First-principles data

[r2SCAN+rVV10] K3ErCl6 (P21/c): mean Bader charge on potassium atoms = 0.87 e, mean Bader charge on erbium atoms = 2.12 e, mean Bader charge on chlorine atoms = -0.79 e
[r2SCAN] TiPd4Zn3 (I4/mmm): mean Bader charge on titanium atoms = 1.53 e, mean Bader charge on palladium atoms = -0.65 e, mean Bader charge on zinc atoms = 0.35 e
[r2SCAN] Mn4AlGeC2 (P-6m2): mean Bader charge on manganese atoms = 0.69 e, mean Bader charge on aluminum atoms = 0.37 e, mean Bader charge on germanium atoms = -0.44 e, mean Bader charge on carbon atoms = -1.34 e
[r2SCAN] antiperovskite Ho3AlC: mean Bader charge on holmium atoms = 1.46 e, mean Bader charge on aluminum atoms = -2.12 e, mean Bader charge on carbon atoms = -2.25 e
[r2SCAN] Ba8SrCa3W4O24 (P-1): mean Bader charge on barium atoms = 1.60 e, mean Bader charge on strontium atoms = 1.58 e, mean Bader charge on calcium atoms = 1.57 e, mean Bader charge on tungsten atoms = 3.13 e, mean Bader charge on oxygen atoms = -1.32 e
[r2SCAN] La6CoGa2 (P-62m): mean Bader charge on lanthanum atoms = 0.78 e, mean Bader charge on cobalt atoms = -1.57 e, mean Bader charge on gallium atoms = -1.54 e
[r2SCAN] Mn3PdPt12 (P4/mmm): mean Bader charge on manganese atoms = 1.13 e, mean Bader charge on palladium atoms = 0.16 e, mean Bader charge on platinum atoms = -0.30 e
[r2SCAN+rVV10] MgBi2 (C2/m): mean Bader charge on magnesium atoms = 1.47 e, mean Bader charge on bismuth atoms = -0.73 e
[r2SCAN] Y7Rh2Te2 (Imm2): mean Bader charge on yttrium atoms = 1.32 e, mean Bader charge on rhodium atoms = -2.95 e, mean Bader charge on tellurium atoms = -1.66 e
[r2SCAN] MgPtIn4 (Cmcm): mean Bader charge on magnesium atoms = 1.53 e, mean Bader charge on platinum atoms = -1.83 e, mean Bader charge on indium atoms = 0.08 e
[r2SCAN] (NH4)2NaAlF6 (Fm-3m): mean Bader charge on sodium atoms = 0.92 e, mean Bader charge on aluminum atoms = 2.63 e, mean Bader charge on nitrogen atoms = -1.14 e, mean Bader charge on hydrogen atoms = 0.51 e, mean Bader charge on fluorine atoms = -0.88 e
[r2SCAN+U] Sr6PuO8 (Fm-3m): mean Bader charge on strontium atoms = 1.56 e, mean Bader charge on plutonium atoms = 2.29 e, mean Bader charge on oxygen atoms = -1.45 e
[r2SCAN+rVV10] C10H8Br2CdN2 (Pban): mean Bader charge on nitrogen atoms = -1.33 e, mean Bader charge on hydrogen atoms = 0.10 e, mean Bader charge on cadmium atoms = 1.15 e, mean Bader charge on carbon atoms = 0.20 e, mean Bader charge on bromine atoms = -0.64 e
[r2SCAN] Ti6PtGa (Pm-3): mean Bader charge on titanium atoms = 0.76 e, mean Bader charge on platinum atoms = -2.85 e, mean Bader charge on gallium atoms = -1.73 e
[r2SCAN] Ra2BiIrO6 (Fm-3m): mean Bader charge on radium atoms = 1.62 e, mean Bader charge on bismuth atoms = 1.99 e, mean Bader charge on iridium atoms = 1.99 e, mean Bader charge on oxygen atoms = -1.20 e
[r2SCAN+rVV10] Ga3AsTe2Se (Cm): mean Bader charge on gallium atoms = 0.78 e, mean Bader charge on arsenic atoms = -0.73 e, mean Bader charge on tellurium atoms = -0.44 e, mean Bader charge on selenium atoms = -0.72 e
[r2SCAN] YbPt(CO3)2 (P-1): mean Bader charge on ytterbium atoms = 1.91 e, mean Bader charge on platinum atoms = 0.87 e, mean Bader charge on carbon atoms = 2.34 e, mean Bader charge on oxygen atoms = -1.24 e
[r2SCAN] Cr2BeB2 (P4/mbm): mean Bader charge on chromium atoms = 0.69 e, mean Bader charge on beryllium atoms = 1.51 e, mean Bader charge on boron atoms = -1.44 e
[r2SCAN+U+rVV10] CsRb2VCl6 (P21/m): mean Bader charge on cesium atoms = 0.88 e, mean Bader charge on rubidium atoms = 0.88 e, mean Bader charge on vanadium atoms = 1.80 e, mean Bader charge on chlorine atoms = -0.74 e
[r2SCAN] CeGa2 (P6/mmm): mean Bader charge on cerium atoms = 1.43 e, mean Bader charge on gallium atoms = -0.72 e
[r2SCAN+rVV10] Rb3Na3CaBr8 (R-3m): mean Bader charge on rubidium atoms = 0.83 e, mean Bader charge on sodium atoms = 0.88 e, mean Bader charge on calcium atoms = 1.56 e, mean Bader charge on bromine atoms = -0.84 e
[r2SCAN+rVV10] Fr2RbYBr6 (Fm-3m): mean Bader charge on francium atoms = 0.89 e, mean Bader charge on rubidium atoms = 0.82 e, mean Bader charge on yttrium atoms = 2.09 e, mean Bader charge on bromine atoms = -0.78 e
[r2SCAN] NiPd2 (Immm): mean Bader charge on nickel atoms = 0.33 e, mean Bader charge on palladium atoms = -0.17 e
[r2SCAN] Ni8SnAs2 (P-1): mean Bader charge on nickel atoms = -0.01 e, mean Bader charge on tin atoms = 0.48 e, mean Bader charge on arsenic atoms = -0.20 e
[r2SCAN] Zr2Cu5Zn5 (Pmmm): mean Bader charge on zirconium atoms = 1.57 e, mean Bader charge on copper atoms = -0.47 e, mean Bader charge on zinc atoms = -0.15 e
[r2SCAN+rVV10] RbHgPdCl5 (C2/c): mean Bader charge on rubidium atoms = 0.87 e, mean Bader charge on mercury atoms = 0.85 e, mean Bader charge on palladium atoms = 0.75 e, mean Bader charge on chlorine atoms = -0.49 e
[r2SCAN] Zr5Ru6Sb (Immm): mean Bader charge on zirconium atoms = 1.57 e, mean Bader charge on ruthenium atoms = -1.30 e, mean Bader charge on antimony atoms = -0.04 e
[r2SCAN+rVV10] SnAsTe3 (R3m): mean Bader charge on tin atoms = 0.72 e, mean Bader charge on arsenic atoms = 0.19 e, mean Bader charge on tellurium atoms = -0.30 e
[r2SCAN] Ta5Ga2Al (I4/mcm): mean Bader charge on tantalum atoms = 0.44 e, mean Bader charge on gallium atoms = -0.98 e
[r2SCAN] Tb3Ni13B2 (P6/mmm): mean Bader charge on terbium atoms = 1.59 e, mean Bader charge on nickel atoms = -0.32 e, mean Bader charge on boron atoms = -0.33 e
[r2SCAN+U] Rb2NpF7 (C2/c): mean Bader charge on rubidium atoms = 0.93 e, mean Bader charge on neptunium atoms = 3.12 e, mean Bader charge on fluorine atoms = -0.71 e
[r2SCAN] CrFe2GaC (P4/mmm): mean Bader charge on chromium atoms = 0.82 e, mean Bader charge on iron atoms = 0.45 e, mean Bader charge on gallium atoms = -0.15 e, mean Bader charge on carbon atoms = -1.56 e